DFT results

cadmium diarsenide in I4122, manganese-on-cadmium substitution (MnCd), 1 in 16 by DD-PBE0 => theoretical widest gap in the density of states around EF 0.677 eV, theoretical energy separation between the highest filled and lowest empty states 0.677 eV, net magnetic moment of the simulation cell (spin only) 5 μB, largest atomic spin magnetic moment 4.393 μB [expt.: undoped CdAs2 (tetragonal, I4122): band gap 1.0 eV]
TiCrN in P4/nmm, (100) surface, 7.3 Å film by MS1 (remark: doubtful) => mean density of states in a window of roughly ±0.2 eV centred on EF 0.425 states/eV per atom, spin polarisation in the vicinity of the Fermi level -7.65 %, largest atomic spin magnetic moment 2.359 μB
ZrCu4S4 in I-42m, (001) surface plane, 5.3 Å film by DFT-r2SCAN => surface energy per unit area 0.37 J/m²
ordered Cd0.5Zn0.5S in Cm, gallium-on-cadmium substitution (GaCd) (site 1 of 2), 1 in 8 by r²SCAN+rVV10 => energy of substitution 1.33 eV
chalcopyrite zinc germanium diarsenide, selenium-on-zinc substitution (SeZn), 1 in 16 by MS0 (remark: doubtful: it includes the strain energy of another functional's geometry) => energy of substitution 2.54 eV
MoWTa2O11 in R3m, atomically thin sheet, 1 layer by DFT-HSE06 (remark: doubtful: it includes the strain energy of another functional's geometry) => formation enthalpy -2.44 eV per atom
Sr4Ag in I4/m, (001) surface, 4.0 Å film by rev-vdW-DF2 => electron work function 2.67 eV
SnZnS2 in P63mc, sheet, 3 layers by rVV10 (remark: doubtful) => electron work function 3.45 eV
Al6NiCu5 in P2/m by DFT-PBEsol => formation enthalpy -0.27 eV per atom
AgCuTeO in P4/nmm, (100) surface, 5.6 Å film by DFT-r2SCAN => surface energy per unit area 0.44 J/m²
Sn2Pb3SeTe4 in I4/mmm, (110) surface plane, 9.5 Å film by HISS => theoretical minimum direct band gap 0.898 eV
Ni13Ti3 in P-6m2, iron-on-nickel substitution (FeNi) (next to 8 Ni and 4 Ti), 1 in 39 by DFT-PBEsol => mean density of states in a window of roughly ±0.4 eV centred on EF 1.064 states/eV per atom, spin polarisation in the vicinity of the Fermi level -27.27 %, net magnetic moment of the simulation cell (spin only) 8.891 μB, largest atomic spin magnetic moment 1.913 μB
Ag3CrSe4 in P-43m, cadmium-on-silver substitution (CdAg), 8.33% Cd by r²SCAN+rVV10 => mean density of states in a window of roughly ±0.4 eV centred on EF 0.489 states/eV per atom, spin polarisation in the vicinity of the Fermi level 36.06 %, net magnetic moment of the simulation cell (spin only) 5.747 μB, largest atomic spin magnetic moment 2.249 μB
Mg2SiO4 in P-3m1, Ta substituting for Mg (site 1 of 2), 1 in 8 by DFT-PBEsol => energy of substitution 5.21 eV
KIn2ClBr2 in I4/mmm by DFT-HSE06 => theoretical band-gap energy 1.94 eV
Sn4AuCo in R-3m, (11-20) surface plane, 13.4 Å film by DFT-HSE06 (remark: doubtful: it includes the strain energy of another functional's geometry) => surface energy per unit area 0.64 J/m²
NbMoO5 in P4/nmm by DFT-PBEsol => theoretical band-gap energy 0.00 eV
SnPbMgSe3 in P3m1 by DFT-PBEsol => bulk modulus B 58 GPa
Ta2Pd9Te in P4/mmm, neutral O interstitial, 24-atom cell, from the pure elements by DFT-HSE06 (remark: doubtful: it includes the strain energy of another functional's geometry) => E_f -0.66 eV
dimagnesium silicide in Fm-3m, (311) surface plane, 11.4 Å film by DFT (LDA) (remark: doubtful: it includes the strain energy of another functional's geometry) => surface energy per unit area 1.26 J/m²
CoZnTe2O6 in P21/c by DFT-r2SCAN => net magnetic moment μ 0.30 μB/atom
Ga2ZnY3, slab cut parallel to the (110) plane, about 10 Å thick by DFT-r2SCAN => electron work function 3.53 eV
ordered InSn0.5Ge0.5Te2 in P2/m, antimony-on-germanium substitution (SbGe), 1 in 4 by DFT (LDA) => energy of substitution -0.05 eV
SnCu2Au2 in P4/mbm, neutral vacancy on the gold sublattice (VAu), 30-atom cell by DFT-HSE06 => mean density of states in a window of roughly ±0.4 eV centred on EF 0.232 states/eV per atom